CsKLi₄LaAcAs₄ (No. 8)
functional: DFT-LDA
remark: doubtful: it includes the strain energy of another functional's geometry
mixing energy relative to K₂Li₄LaAcAs₄ and Cs₂Li₄LaAcAs₄ in the C2/m structure: 9.218 meV/atom